Simulation summary

ZrBeGe [P63/mmc] by r2SCAN meta-GGA -> reflectance (450 nm) 47 %, reflectance (550 nm) 51 %, reflectance (633 nm) 52 %, reflectance (650 nm) 52 %